First-principles data

We ran ωB97M-V//ωB97X-D3(BJ) on the gas-phase dissociation AlH(NMe3)⁺ → Al(NMe3) + H⁺ (remark: not checked against measurements) and found that its dissociation energy at 0 K is 10.40 eV.

We ran ωB97M-V//ωB97X-D3(BJ) on the gas-phase dissociation TiF2(NMe2)2⁻ → TiF2(NMe2) + NMe2⁻ (remark: not checked against measurements) and found that its dissociation energy at 0 K is 3.47 eV.

We ran ωB97M-V//ωB97X-D3(BJ) on the gas-phase dissociation AsCl2(NHtBu)⁺ → AsCl(NHtBu)⁺ + Cl (remark: not checked against measurements; the ion is at best metastable) and found that its dissociation energy at 0 K is 1.46 eV.

We ran ωB97M-V//ωB97X-D3(BJ) on the gas-phase dissociation TeMeBr⁻ → TeBr⁻ + CH3 (remark: not checked against measurements) and found that its dissociation energy at 0 K is 1.48 eV.

When the gas-phase reaction Hf(OH)⁺ → Hf + OH⁺ is calculated with ωB97M-V//ωB97X-D3(BJ) (remark: not checked against measurements; spin-contaminated; an atom's spin-orbit lowering may be too small), the dissociation energy at 0 K is 12.19 eV.

We ran ωB97M-V//ωB97X-D3(BJ) on the gas-phase dissociation As(iPr)Cl2⁺ → AsCl2 + iPr⁺ (remark: not checked against measurements) and found that its dissociation energy at 0 K is 0.71 eV.

We ran ωB97M-V//ωB97X-D3(BJ) on the gas-phase dissociation hfac⁻ → CF3CCHC(O)CF3 + O⁻ (parent molecule: the neutral radical of the hexafluoroacetylacetonato ligand) (remark: not checked against measurements) and found that its dissociation energy at 0 K is 7.97 eV.

We ran ωB97M-V//ωB97X-D3(BJ) on the gas-phase dissociation AgCl(PMe3)⁺ → AgCl + PMe3⁺ (remark: not checked against measurements) and found that its dissociation energy at 0 K is 0.89 eV.